First-principles data

1. Ir4Ni2Pd2Ge3Si5 (space group Pm): DFT-PBEsol ρ 10.69 g/cm^3, mean NN distance 2.398 angstrom, lattice parameter a 6.046 angstrom, unit cell dimension b 3.419 angstrom, unit-cell edge length c 10.95 angstrom, β (conventional cell) 90.36 degrees
2. LaH2F (space group P6/mmm): DFT-HSE06 calculated energy band gap 3.17 eV
3. Cd3 Hg2 Se2 Te3 (space group #8), neutral Te on the Se site (Te_Se) (next to 4 Cd), supercell size: 30 atoms: DFT-HSE06 calculated maximum bandgap in the neighbourhood of the Fermi energy 0.208 eV, calculated HOMO-LUMO gap 0.208 eV
4. MnCoSb4 (space group P2/m): DFT-PBEsol ΔHf -0.11 eV/atom
5. half-Heusler LuNiSb (space group F-43m), Sc substituting for Lu, 1 in 8: optB88-vdW (remark: doubtful: it includes the strain energy of another functional's geometry) substitutional energy -0.09 eV
6. C1 Ti2 (space group #166): DFT-PBEsol (remark: doubtful: it includes the strain energy of another functional's geometry) ΔHf -0.73 eV/atom
7. Hf1 O8 Si2 Zr1 (space group #82): HSE06@PBE calculated maximum bandgap in the neighbourhood of the Fermi energy 6.392 eV, calculated HOMO-LUMO gap 6.392 eV
8. Fe1 Na1 O2 (space group #12), substitutional Cd on the Fe site (Cd_Fe), site fraction 1/8: DFT (LDA) M_tot per cell 6 μB, largest local magnetic moment (spin contribution) 3.976 μB
9. Hf1 N3 Nb1 Zr1 (space group #107): DFT-PBEsol average DOS within approximately ±0.2 eV of the Fermi level 0.363 states/eV per atom
10. ordered Hf0.75Zr0.25O2 (space group #25), neutral Li interstitial (Li_i), 24-atom cell, chemical potentials of the pure elements: SevenNet-l3i5 (machine-learned potential) E_form 1.18 eV
11. wurtzite AlN, (11-20) slab, t_film = 7.8 Å: PBE0@PBE calculated minimum direct band gap 4.633 eV [measured: bulk AlN (hexagonal, P63mc): band gap 6.0 eV]
12. Ge1 Si5 (space group #119), (100) slab, 5.8 Å thick hydrogen-passivated film: WC calculated minimum direct band gap 1.366 eV
13. Li1 Na1 S3 (space group #36): MACE-MPA-0 (machine-learned potential) G_Hill 6.35 GPa, modulus of elasticity (Hill average) 17.18 GPa, maximum phonon frequency at Γ (simulation cell) 446.3 1/cm, Poisson's ratio (Voigt–Reuss–Hill average) 0.353, polycrystalline longitudinal sound velocity 3.817 km/s, transverse acoustic velocity vT in polycrystalline form 1.817 km/s
14. Se2 Sn1 Zn1 (space group #160), ultrathin sheet, 2-layer: r2SCAN+D3(BJ) (remark: doubtful) CBM depth below vacuum 5.81 eV
15. Zn3SeTe2 (space group Cm): PET-OMat-S+D3(BJ) (machine-learned potential) ΔHf -0.46 eV/atom
16. C1 Hf4 N3 (space group #221), substitutional O on the N site (O_N), site fraction 1/12: DFT-PBE lattice parameter a 4.565 angstrom, average distance from the dopant site to its 6 nearest neighbors 2.360 angstrom, per-atom volume change ΔV/V0 0.131 %
17. Hf2ZrTiO8 (space group P-42m), neutral Ti interstitial, 24-atom cell, from the pure elements: DFT-PBEsol E_form 1.36 eV
18. PbNbO3 (space group Pm-3m): DFT-r2SCAN bulk modulus B 195 GPa
19. C6 Nb1 Ta5 (space group #12): PET-OMAD-S (machine-learned potential) bulk modulus B 302 GPa
20. half-Heusler YNiBi (space group F-43m), neutral Bi-on-Y antisite, 24-atom cell: DFT-PBEsol average outward breathing displacement of the defect's nearest neighbours -0.013 angstrom, maximum change in position of a host atom 0.046 angstrom
21. Nb3Te4 (space group P63/m): PW91 calculated energy band gap 0.00 eV [measured: band gap 0 eV (Nb3Te4 type, a metal, no gap)]
22. MgCdZn2Te4 (space group Cm), (010) surface, 4.5 Å film: WC calculated energy band gap 2.48 eV
23. ordered CsI0.5Br0.5 (space group #123): DFT-PBE (remark: doubtful: it includes the strain energy of another functional's geometry) CsI–CsBr mixing energy (Fm-3m endmembers as reference) 13.08 meV atom⁻¹
24. CoPtCu (space group P3m1): SevenNet-l3i5 (machine-learned potential) mean atomic volume 12.8 Å3/atom
25. Bi1 S4 Sb1 Sn1, substitutional As on the S site (As_S) (next to 3 Sb and 3 Sn) in a sheet, site fraction 1/16: DFT-PBE lattice parameter a 4.047 angstrom, vertical height h between the lowest and highest atoms 9.959 angstrom, average distance from the dopant site to its 6 nearest neighbors 2.909 angstrom, ΔA_atom/A_atom 1.357 %
26. TiWN (space group P3m1), (11-20) surface, 4.5 Å film: DFT-PBEsol vacuum work function 3.43 eV
27. Fe2CoNi (space group Imm2): PET-OMat-S (machine-learned potential) ΔHf 0.04 eV/atom
28. NiAs-type PtSb (space group P63/mmc), (11-20) surface, 10.6 Å film: PET-MAD-S 1.6 (machine-learned potential) γ_surf 0.82 J/m2
29. Cu1 O2 Zn1, (110)-oriented film, ~8 Å slab cut parallel to {110} of the tetragonal parent structure, with Ge occupying the outermost Cu sites: DFT-r2SCAN largest local magnetic moment (spin contribution) 0.620 μB
30. As2 B3 Sb1 (space group #156), (11-20) slab, t_film = 3.5 Å: PET-OMAD-S+D3(BJ) (machine-learned potential) γ_surf 1.44 J/m2
31. ordered GaTe0.5Se0.5 (space group #156): PBEsol+D3(BJ) mean atomic volume 25.6 Å3/atom
32. C1 Ge1 Si2 (space group #31), (100) slab, t_film = 11.7 Å: DFT-PBE mean NN distance 2.016 angstrom, height difference between the highest and lowest nuclei in the film 11.61 angstrom, shortest nearest-neighbor distance 1.791 angstrom